At the PBE+D3(BJ) level, ZnCdS2(11-20) surface (R3m) (d_slab = 4.0 Å) (remark: doubtful: it includes the strain energy of another functional's geometry) shows a surface energy of 0.46 J m⁻². According to r²SCAN, zirconium titanate(100) surface (Pmn21) (d_slab = 3.9 Å) (remark: doubtful: it includes the strain energy of another functional's geometry) has a surface energy of 0.50 J m⁻². According to GGA-PBE, CdMgS2(11-20) surface (P3m1) (d_slab = 10.2 Å) (remark: doubtful: it includes the strain energy of another functional's geometry) has a surface energy of 0.45 J m⁻². At the r²SCAN level, NiPdGe2(100) surface (Pmn21) (d_slab = 7.1 Å) (remark: doubtful: it includes the strain energy of another functional's geometry) shows a surface energy of 1.33 J m⁻². At the EAM (force field) level, CuAu2Pt3(100) surface (C2/m) (d_slab = 17.3 Å) shows a surface energy of 1.88 J m⁻². According to rSCAN, Al2InPAs2(100) surface (Imm2) (d_slab = 8.2 Å) (remark: doubtful: it includes the strain energy of another functional's geometry) has a surface energy of 0.77 J m⁻². At the PW91 level, W2GeSi3(010) surface (Amm2) (d_slab = 6.9 Å) (remark: doubtful: it includes the strain energy of another functional's geometry) shows a surface energy of 2.01 J m⁻². Experiment gives GaP (F-43m) a surface energy of 1.5 J/m² (single crystal, (110) face, indentation bend fracture). At the GGA-PBE level, wurtzite gallium(III) phosphide(11-20) surface (P63mc) (d_slab = 5.8 Å) shows a surface energy of 0.70 J m⁻². According to GGA-PBE, wurtzite mercuric selenide(11-20) surface (d_slab = 4.3 Å) (remark: doubtful: it includes the strain energy of another functional's geometry) has a surface energy of 0.06 J m⁻². According to CHGNet 0.3.0 (machine-learned potential), β-manganese(IV) oxide(001) surface (P42/mnm) (d_slab = 5.7 Å) (remark: not the ground state) has a surface energy of 1.26 J m⁻². According to PET-OMAD-S (machine-learned potential), CuBaP(11-20) surface (P63/mmc) (d_slab = 4.2 Å) has a surface energy of 0.69 J m⁻². At the vdW-DF-cx level, the (0001) surface of TaGe2 (P6222) (13.6 Å film) (remark: doubtful: it includes the strain energy of another functional's geometry) shows a surface energy of 2.14 J m⁻². At the GGA-PBEsol level, Cu2Pt(100) surface (I4/mmm) (d_slab = 4.1 Å) (remark: doubtful: the cell's symmetry or starting geometry may have kept it from a lower structure) shows a surface energy of 2.13 J m⁻². At the MS2 level, monoclinic cobalt monogermanide(100) surface (d_slab = 5.7 Å) (remark: doubtful: it includes the strain energy of another functional's geometry) shows a surface energy of 2.16 J m⁻². According to DFT-LDA, CuMg2(010) surface (Fddd) (d_slab = 6.7 Å) (remark: doubtful: it includes the strain energy of another functional's geometry) has a surface energy of 1.11 J m⁻². According to r²SCAN, arsenopyrite-type RuSbTe(001) surface (d_slab = 6.1 Å) (remark: doubtful: it includes the strain energy of another functional's geometry) has a surface energy of 0.86 J m⁻². At the optB86b-vdW level, the (100) surface of tetragonal CsO2 (I4/mmm) (6.7 Å film) (remark: doubtful: it includes the strain energy of another functional's geometry) shows a surface energy of 0.33 J m⁻². At the revPBE level, the (110) surface of Ca3BN3 (P4/mmm) (7.6 Å film) (remark: doubtful: it includes the strain energy of another functional's geometry) shows a surface energy of 0.57 J m⁻². Experiment gives Al (fcc, Fm-3m) a mean surface energy of 1.14 J/m². At the DFT-LDA level, aluminium(111) surface (d_slab = 14.0 Å) shows a surface energy of 0.97 J m⁻². According to PET-OMAD-S (machine-learned potential), hafnium titanate(110) surface (Pmc21) (d_slab = 7.1 Å) has a surface energy of 0.48 J m⁻². At the CHGNet 0.3.0 (machine-learned potential) level, the (0001) surface of Mn3Sn (P63/mmc) (4.3 Å film) shows a surface energy of 1.20 J m⁻². According to PBE+D3, Zn2CdMgO4(11-20) surface (P3m1) (d_slab = 6.6 Å) (remark: doubtful: it includes the strain energy of another functional's geometry) has a surface energy of 1.32 J m⁻². According to PET-OMAD-S (machine-learned potential), CuAgAs2S2(100) surface (Pmn21) (d_slab = 3.9 Å) has a surface energy of 0.33 J m⁻². At the PET-MAD-S 1.6 (machine-learned potential) level, the (001) surface of Ru2GeSi (P21) (9.5 Å film) shows a surface energy of 2.34 J m⁻². At the PET-OMat-S (machine-learned potential) level, Ta2AsP(010) surface (Imm2) (d_slab = 5.0 Å) shows a surface energy of 2.47 J m⁻². According to GGA-PBE, the (11-20) surface of HfZrNbN3 (P3m1) (6.4 Å film) has a surface energy of 2.43 J m⁻². In the lab, KCl (Fm-3m) shows a mean surface energy of 0.11 J/m² (298 K). At the GGA-PBEsol level, B2 muriate of potash(110) surface (Pm-3m) (d_slab = 13.2 Å) shows a surface energy of 0.21 J m⁻². According to Stillinger-Weber (force field), ZnHg3Se2Te2(010) surface (Cm) (d_slab = 10.9 Å) has a surface energy of 0.52 J m⁻². According to PET-OMAD-S (machine-learned potential), Si5C3Ge2(100) surface (C2) (d_slab = 11.4 Å) has a surface energy of 1.84 J m⁻². According to r²SCAN, Hg3CdZn2Te6(010) surface (Cm) (d_slab = 20.1 Å) has a surface energy of 0.17 J m⁻². At the GGA-PBE level, ZnMgO2(11-20) surface (P3m1) (d_slab = 9.8 Å) (remark: doubtful: it includes the strain energy of another functional's geometry) shows a surface energy of 1.32 J m⁻². At the GGA-PBE level, NiAs-type titanium monoarsenide(11-20) surface (d_slab = 3.6 Å) (remark: doubtful: it includes the strain energy of another functional's geometry) shows a surface energy of 0.89 J m⁻².